Computed values

When Hf3CoGe3 in C2/m is calculated with r2SCAN meta-GGA, the electronic density of states at the Fermi level N(E_F) is 0.39 per eV per atom.

We ran r²SCAN+rVV10 on Rb2YPaSe4 in P2/m and found that its electronic density of states at the Fermi level N(E_F) is 0.43 per eV per atom.

We ran r2SCAN meta-GGA on Ca2NbNi3As4 in P-4m2 and found that its electronic density of states at the Fermi level N(E_F) is 0.50 per eV per atom.

We ran r2SCAN meta-GGA on HfZrCTe in P-6m2 and found that its electronic density of states at the Fermi level N(E_F) is 0.19 per eV per atom.

We ran r2SCAN meta-GGA on Ni7Pt in Fm-3m and found that its electronic density of states at the Fermi level N(E_F) is 1.11 per eV per atom.

We ran r2SCAN meta-GGA on Ni2PtAu in Pmmm and found that its electronic density of states at the Fermi level N(E_F) is 0.91 per eV per atom.

We ran r2SCAN meta-GGA on URhIn5 in P4/mmm and found that its electronic density of states at the Fermi level N(E_F) is 0.37 per eV per atom.

When YCr4Al8 in I4/mmm is calculated with r2SCAN meta-GGA, the electronic density of states at the Fermi level N(E_F) is 0.28 per eV per atom.

When Ta4W3Mn in P4/mmm is calculated with r2SCAN meta-GGA, the electronic density of states at the Fermi level N(E_F) is 0.51 per eV per atom.

We ran r2SCAN meta-GGA on Sr2Ag3Sn4Ge in P-4m2 and found that its electronic density of states at the Fermi level N(E_F) is 0.36 per eV per atom.

When LaAuIn6 in P4/mmm is calculated with r2SCAN meta-GGA, the electronic density of states at the Fermi level N(E_F) is 0.26 per eV per atom.

When In2CrF6 in C2/m is calculated with r²SCAN+U+rVV10, the electronic density of states at the Fermi level N(E_F) is 0.046 per eV per atom.

We ran r2SCAN meta-GGA on Ba6RhPt2Ag in R3 and found that its electronic density of states at the Fermi level N(E_F) is 0.60 per eV per atom.

When NdRuSi3 in I4mm is calculated with r2SCAN meta-GGA, the electronic density of states at the Fermi level N(E_F) is 0.34 per eV per atom.

We ran r2SCAN meta-GGA on Dy2BiO2 in I4/mmm and found that its electronic density of states at the Fermi level N(E_F) is 0.12 per eV per atom.

When BaSrAu2As2 in P-3m1 is calculated with r²SCAN+rVV10, the electronic density of states at the Fermi level N(E_F) is 0.033 per eV per atom.